GGA-PBEsol run on VNaTeO₆ (P3) finished: formation enthalpy = -1.7 eV atom⁻¹
r²SCAN run on Co₇Ge (Im-3m) finished: formation enthalpy = 0.0 eV atom⁻¹
r²SCAN run on TcRuRhO₆ (P4₂nm) finished: formation enthalpy = -1.3 eV atom⁻¹
r²SCAN run on Ga₈MnSc₂ (P4/mmm) finished: formation enthalpy = -0.4 eV atom⁻¹
r²SCAN run on LuTi5Al3 (P-6m2) finished: formation enthalpy = -0.3 eV atom⁻¹
r²SCAN run on Sn₂Cu₂Pb₆Se₉ (C2/m) finished: formation enthalpy = -0.5 eV atom⁻¹
GGA-PBE run on ilmenite-type cadmium metagermanate finished: formation enthalpy = -1.4 eV atom⁻¹
r2SCAN+U run on CoMn2ReO6 (R3) finished: formation enthalpy = -1.8 eV atom⁻¹